DFT results

Formula; Space group; experiment; Theory; Shear modulus [GPa]; Young's modulus [GPa]
trigonal Ti₆Nb₃Mn₁₂AlSn₂; P3̄m1; -; r²SCAN; 69; 158
PdF2-type cobalt(II) fluoride; -; CoF2 (rutile, P42/mnm): shear modulus 37.71 GPa (298 K, Hill average from single-crystal elastic constants, ultrasonic pulse); r²SCAN+U; 51; 135
Ca2YCuOs4O14; C2; -; r²SCAN+U; 93; 240
monoclinic V₃O₄; C2/c; -; r²SCAN+U; 61; 166
cubic TiH (titanium monohydride); Fm3̄m; -; r²SCAN; 45; 124
monoclinic KCN (potassium cyanide); C2/m; -; r²SCAN; 9; 24
tetragonal Sc₂ZrFe₂Ru₄Sb₃; I4/mmm; -; PBEsol; 97; 250
NaGa4PbSb3; P-43m; -; r²SCAN+rVV10; 31; 75